Simulation summary

Task: estimate the ωB97M-V//r2SCAN+rVV10 result for SiMe2Cl2 adsorbed on Si(100)-(2×1), with one H on each dimer atom (coverage 0.85 per nm², intact) (remark: not checked against measurements).
Answer: adsorption energy (negative if bound) -0.43 eV

Task: estimate the ωB97M-V//r2SCAN+rVV10 result for H2S on fluorinated wurtzite ZnO(0001) (5.6 bridging F/nm²) (coverage 0.92 per nm², intact) (remark: not checked against measurements; the slab has an unscreened polarization field; at best metastable, as a reacted form is lower in r2SCAN+rVV10).
Answer: adsorption energy (negative if bound) -0.74 eV

Q: What does optB88-vdW//rev-vdW-DF2 give for CH3CH2CH3 adsorbed on Ru(0001) (remark: the same calculation in rev-vdW-DF2 missed its lab check)?
A: The adsorption energy (negative if bound) is -0.47 eV and the formation energy (against CH4(g) and H2(g)) is 0.86 eV.

Q: What does HSE06-D3//r2SCAN+rVV10 give for Ge(OEt)4 adsorbed on α-cristobalite SiO2(101) with 4.9 single silanols per nm² (coverage 0.61 per nm², intact) (remark: the same calculation in r2SCAN+rVV10 missed its lab check)?
A: The adsorption energy (negative if bound) is -1.32 eV.